First-principles data

r2SCAN gives Rb2CaZn3F12 [R-3m] an absolute value of eQV_zz/h at the calcium nucleus of 4.70 MHz, a highest Ca NQR frequency of 1.01 MHz, a main component V_zz of the EFG tensor at Zn of 1.08 ×10²¹ V/m², an asymmetry parameter of the electric field gradient at Zn of 0.96, an absolute value of eQV_zz/h at the zinc nucleus of 3.20 MHz and a highest Zn NQR frequency of 0.851 MHz.
r2SCAN gives NaCuCrSe3 [P21/m] an absolute value of eQV_zz/h at the copper nucleus of 18.3 MHz, a highest Cu NQR frequency of 10.0 MHz, a main component V_zz of the EFG tensor at Cr of 1.26 ×10²¹ V/m², an asymmetry parameter of the electric field gradient at Cr of 0.19, an absolute value of eQV_zz/h at the chromium nucleus of 4.58 MHz and a highest Cr NQR frequency of 2.31 MHz.
r2SCAN gives SrRu2Zn2B [P4/mmm] an absolute value of eQV_zz/h at the ruthenium nucleus of 154 MHz, a highest Ru NQR frequency of 43.7 MHz, a main component V_zz of the EFG tensor at Zn of -0.82 ×10²¹ V/m², an asymmetry parameter of the electric field gradient at Zn of 0.00, an absolute value of eQV_zz/h at the zinc nucleus of 2.42 MHz and a highest Zn NQR frequency of 0.726 MHz.
r2SCAN gives ScTi2Ru3 [P4/mmm] an absolute value of eQV_zz/h at the titanium nucleus of 0.356 MHz and a highest Ti NQR frequency of 0.076 MHz.
r2SCAN predicts that CaMg4Au2 [P42/mnm] has an absolute value of eQV_zz/h at the magnesium nucleus of 5.79 MHz and a highest Mg NQR frequency of 1.65 MHz.
r2SCAN gives MgNiSn2 [Cmcm] an absolute value of eQV_zz/h at the nickel nucleus of 2.59 MHz, a highest Ni NQR frequency of 1.30 MHz, a main component V_zz of the EFG tensor at Sn of 10.0 ×10²¹ V/m² and an asymmetry parameter of the electric field gradient at Sn of 0.10.
r2SCAN predicts that Cu2InAl3 [P-4m2] has an absolute value of eQV_zz/h at the indium nucleus of 15.0 MHz and a highest In NQR frequency of 2.50 MHz.
r2SCAN+U gives NiTiWO6 [P-31c] an absolute value of eQV_zz/h at the titanium nucleus of 8.61 MHz, a highest Ti NQR frequency of 1.85 MHz, a main component V_zz of the EFG tensor at W of 12.3 ×10²¹ V/m², an asymmetry parameter of the electric field gradient at W of 0.00, a main component V_zz of the EFG tensor at O of 3.43 ×10²¹ V/m² and an asymmetry parameter of the electric field gradient at O of 0.67.
r2SCAN+rVV10 gives La2MgAlSe5 [Cmc21] an absolute value of eQV_zz/h at the aluminum nucleus of 2.99 MHz and a highest Al NQR frequency of 0.825 MHz.
r2SCAN+U predicts that Tl2AgCu2F7 [I4/mmm] has an absolute value of eQV_zz/h at the copper nucleus of 151 MHz and a highest Cu NQR frequency of 75.3 MHz.
r2SCAN+rVV10 predicts that C10H10F4N3NbO [Cc] has an absolute value of eQV_zz/h at the oxygen nucleus of 0.538 MHz and a highest O NQR frequency of 0.150 MHz.
r2SCAN+rVV10 gives MnVTe4 [P2/m] an absolute value of eQV_zz/h at the vanadium nucleus of 5.35 MHz and a highest V NQR frequency of 1.05 MHz.
r2SCAN+U+rVV10 gives LiVCl4 [P-1] an absolute value of eQV_zz/h at the vanadium nucleus of 8.34 MHz and a highest V NQR frequency of 1.62 MHz.
r2SCAN gives PrAlGe [I41md] an absolute value of eQV_zz/h at the germanium nucleus of 12.5 MHz and a highest Ge NQR frequency of 2.01 MHz.
r2SCAN gives Pt3ZnAl2 [P4/mmm] an absolute value of eQV_zz/h at the aluminum nucleus of 2.03 MHz and a highest Al NQR frequency of 0.608 MHz.
r2SCAN gives Hf2V3Pt [R-3m] an absolute value of eQV_zz/h at the vanadium nucleus of 2.51 MHz and a highest V NQR frequency of 0.528 MHz.